Calculations on full-Heusler Co2GaTi with PBEsol+DMFT yield a largest lasting moment of a d shell in the paramagnet of 0.365 μB and a largest instantaneous moment of a d shell of 1.577 μB. With DFT-PBEsol, we obtain for Sc4SiGeS2 [P2/m] a lattice constant a of 6.402 Å, a lattice constant b of 3.697 Å, a lattice constant c of 6.620 Å, a density of 3.859 g/cm³, a mean distance to the nearest neighbour of 2.635 Å and a mean distance from Si to its 6 nearest neighbours of 2.662 Å. With DFT-PBEsol, we obtain for a (0001)-oriented surface of neptunium trichloride (NpCl3) [#176] (10.5 Å film) an electron affinity of 4.18 eV. Calculations on zinc incorporated on the silicon sublattice (ZnSi) (5-fold site) in AgAu4Ba2Si3 [#21] (1 in 9) with DFT-r2SCAN yield a density of states within about 0.4 eV of the Fermi level of 0.355 states/eV per atom. Calculations on tungsten incorporated on the tantalum sublattice (WTa) in O4SbTa [#52] (1 in 8) with DFT-r2SCAN (remark: doubtful) yield a largest spin moment on one atom of 0.442 μB. With DFT-PBEsol, we obtain for nitrogen incorporated on the oxygen sublattice (NO) (site 4 of 4) in MgO4Zn3 [#6] (6.25% N) a net spin moment of the cell of 0.999 μB and a largest spin moment on one atom of 0.324 μB. With DFT-r2SCAN, we obtain for a neutral vacant hafnium site (VHf) (site 2 of 2) in C5Hf4Nb [#12] (30-atom cell) a mean outward shift of the defect site's first shell of neighbours of 0.117 Å and a largest shift of a host atom of 0.122 Å. Calculations on a film, in (0001) orientation, of Ir3Rh (about 11 Å thick) with DFT-PBEsol yield a density of states within about 0.2 eV of the Fermi level of 1.346 states/eV per atom. With DFT-r2SCAN, we obtain for Ag3CuS8Sn2Zn2 [#1] (remark: doubtful: the gap is so narrow that the bands may be inverted) an electron effective mass of 0.12 electron masses. With DFT-HSE06, we obtain for the N3V4(100) surface [#139] (6.1 Å film) (remark: doubtful: it includes the strain energy of another functional's geometry) a surface energy of 1.56 J/m². With MACE-MPA-0 (machine-learned potential), we obtain for MoV3 [#71] a formation energy of -0.07 eV per atom. Calculations on In substituting for Ga in hexagonal YGaO3 [P63cm] (1 in 6) with DFT-r2SCAN yield a lattice constant a of 6.084 Å, a lattice constant c of 11.75 Å, a mean distance from the doped site to its 5 nearest neighbours of 2.125 Å and a change in volume per atom of 2.167 %. With MACE-MPA-0 (machine-learned potential), we obtain for tin incorporated on the titanium sublattice (SnTi) (7-fold site) in Se4Ti5 [#87] (1 in 15) a substitution energy of 2.45 eV. Calculations on V substituting for W in WN2 [Fd-3m] (25% V) with DFT-HSE06 (remark: doubtful) yield a computed widest gap near the Fermi level of 1.159 eV, a net spin moment of the cell of 0.222 μB and a largest spin moment on one atom of 0.049 μB. With rev-vdW-DF2, we obtain for a neutral vacant tellurium site (VTe) (site 3 of 9) in BiIn3Sb2Te9 [#1] (30-atom cell, from the pure elements) (remark: doubtful: it includes the strain energy of another functional's geometry) a formation energy of 1.35 eV. With DFT-HSE06, we obtain for the B2LaRu2(010) surface [#70] (9.1 Å film) (remark: doubtful: it includes the strain energy of another functional's geometry) a surface energy of 2.09 J/m². With DFT-HSE06, we obtain for Cu2IrO5 [#15] a density of states within about 0.4 eV of the Fermi level of 0.375 states/eV per atom. Calculations on Ge4RuP4 [P1] with DFT-HSE06 yield a volume of 18.0 Å³ per atom. Calculations on tellurium incorporated on the bromine sublattice (TeBr) in Ba2Br2CN2 [#12] (1 in 8) with DFT-r2SCAN yield a net spin moment of the cell of 1 μB and a largest spin moment on one atom of 0.646 μB. Calculations on In4N5Sc [#8] with DFT-HSE06 yield a computed widest gap near the Fermi level of 1.419 eV and a computed gap between filled and empty levels of 1.419 eV. With PBEsol+SOC, we obtain for nitrogen incorporated on the oxygen sublattice (NO) in zincblende beryllia (1 in 27) a net spin moment of the cell of 0.999 μB, a largest spin moment on one atom of 0.428 μB and a largest orbital moment on one atom, in size of 0.008 μB. With vdW-DF3-opt2, we obtain for a neutral vacant lanthanum site (VLa) in Ga3La [#194] (24-atom cell, Ga-rich) (remark: doubtful: it includes the strain energy of another functional's geometry) a formation energy of 1.42 eV. With r2SCAN+rVV10, we obtain for a neutral vacant tungsten site (VW) (site 1 of 3) in Se3TeW2 [#187] (36-atom cell) (remark: doubtful: the moment doesn't fit the electron count, so bands are partly filled on this k-mesh) a net spin moment of the cell of 0.706 μB and a largest spin moment on one atom of 0.065 μB. With vdW-DF-C09, we obtain for the (101) surface of Hf5SnSb2 [I4/mcm] (7.5 Å film) a computed band gap of 0.00 eV. With DFT-HSE06, we obtain for the Co2Ga3Ti3(10-10) surface [#189] (17.1 Å film) a computed band gap of 0.00 eV. With HSEsol, we obtain for 1T-titanium(IV) sulfide [#164] a computed widest gap near the Fermi level of 0.548 eV and a computed gap between filled and empty levels of 0.548 eV. Experimentally, it has a band gap of 0.2 eV (approximate, degenerate semiconductor). Calculations on the FeGeHf(001) surface [#139] (13.1 Å film) with DFT-r2SCAN yield a magnetic moment of 0.83 μB per atom. With r2SCAN+rVV10, we obtain for Ge2Mg2SSe2Te3 [#8] a computed band gap of 0.33 eV. With DFT-HSE06, we obtain for the Al2PdZr2(100) surface [#127] (9.7 Å film) a density of states within about 0.2 eV of the Fermi level of 0.345 states/eV per atom. With DFT-PBEsol, we obtain for a neutral Co vacancy in TiRuCoGe [F-43m] (32-atom cell) a density of states within about 0.4 eV of the Fermi level of 0.517 states/eV per atom, a spin polarisation near the Fermi level of 45.02 %, a net spin moment of the cell of 5.01 μB and a largest spin moment on one atom of 0.756 μB. With DFT-HSE06, we obtain for InBiO4 [Cmmm] a computed band gap of 0.67 eV. With DFT-PBEsol, we obtain for a neutral vacant zirconium site (VZr) (4-fold site) in Ge2PtZr6 [#157] (27-atom cell) a density of states within about 0.4 eV of the Fermi level of 0.939 states/eV per atom.